Task: estimate the r²SCAN result for Ac2Ti3O9 (Cmmm).
Answer: ρ_calc 6.80 g cm⁻³, energy above the lowest-energy combination of other phases 24 meV/atom and cohesive energy of the solid 6.89 eV atom⁻¹